[LDA] anti-CdI2-type dititanium oxide, +2% uniaxial strain along [1-100]: electronic density of states near the Fermi level (within about 0.2 eV) = 0.360 states/eV per atom, mean Fermi velocity ⟨vF⟩ = 3.722 10⁵ m/s, E_strain = 3.891 meV per atom, uniaxial stress (tension positive) = 5.419 GPa
[MN15-L] hexagonal yttrium disilicide, +1.2% shear strain between [0001] and [1-100]: electronic density of states near the Fermi level (within about 0.2 eV) = 0.575 states/eV per atom, mean Fermi velocity ⟨vF⟩ = 7.066 10⁵ m/s
[HSE06] MgCu2Sn [Fm-3m]: electronic density of states near the Fermi level (within about 0.2 eV) = 0.211 states/eV per atom, mean Fermi velocity ⟨vF⟩ = 9.915 10⁵ m/s
[SCAN] lutetium nickel borocarbide (LuNi2B2C) [I4/mmm], +1.5% uniaxial strain along [001], other dimensions held: electronic density of states near the Fermi level (within about 0.2 eV) = 0.491 states/eV per atom, E_strain = 2.935 meV per atom, uniaxial stress (tension positive) = 5.757 GPa
[LDA (VWN)] LaNiSi2 [R-3m]: electronic density of states near the Fermi level (within about 0.2 eV) = 0.412 states/eV per atom, mean Fermi velocity ⟨vF⟩ = 5.261 10⁵ m/s
[PBEsol] AlSH [P-6m2]: electronic density of states near the Fermi level (within about 0.2 eV) = 0.165 states/eV per atom, mean Fermi velocity ⟨vF⟩ = 7.670 10⁵ m/s
[r2SCAN+D3(BJ)] tantalum disulfide (TaS2) [R-3m], -1.6% biaxial strain in the (0001) plane: electronic density of states near the Fermi level (within about 0.2 eV) = 0.455 states/eV per atom, mean Fermi velocity ⟨vF⟩ = 5.662 10⁵ m/s, E_strain = 6.701 meV per atom, average in-plane stress (tensile positive) = -3.551 GPa
[r2SCAN+rVV10] TiMo2CN2 [P3m1] (remark: doubtful: the cells may be in different spin or electronic states, so their differences needn't come from the stated change): electronic density of states near the Fermi level (within about 0.2 eV) = 0.238 states/eV per atom
[r2SCAN+D3(BJ)] Y2ZrN3 [P-3m1], at 16 GPa: electronic density of states near the Fermi level (within about 0.2 eV) = 0.170 states/eV per atom
[r2SCAN] YRh2NiB [P4/mmm], -1% uniaxial strain along [100]: electronic density of states near the Fermi level (within about 0.2 eV) = 0.063 states/eV per atom, E_strain = 1.292 meV per atom, uniaxial stress (tension positive) = -2.982 GPa
[MS-PBEl] Ca2Cu2AsSb [P-6m2], -2.4% biaxial strain in the (10-10) plane: electronic density of states near the Fermi level (within about 0.2 eV) = 0.170 states/eV per atom, E_strain = 11.10 meV per atom, average in-plane stress (tensile positive) = -3.256 GPa
[PBEsol+SOC] LuRhAu2 [P4/mmm], on the lattice of ScRhAu2: electronic density of states near the Fermi level (within about 0.2 eV) = 0.146 states/eV per atom